Simulation summary

MgCd2ZnTeS3 (Cm) was studied in SCAN+rVV10, where its E_form equals -0.89 eV/atom.

Within PBEsol, scandium palladium oxide (Sc3PdO) (Cmcm) is found to have a bulk modulus B of 119 GPa.

scandium aluminum nitride (Sc4Al3N7) (C2/m) was studied in r2SCAN, where its cell length a equals 13.48 Å, its cell parameter along the b axis equals 3.036 Å and its lattice parameter c equals 7.481 Å.

the Ba-La compound BaLa4 (I4/mmm) was studied in PBEsol (remark: without LO-TO splitting), where its highest phonon wavenumber at q = 0 (without LO–TO splitting) equals 92 cm-1.